Q: What does LDA give for ZnIn2GeO6 (P-3m1, No. 164) (remark: doubtful: it includes the strain energy of another functional's geometry)?
A: The enthalpy of formation is -1.52 eV per atom.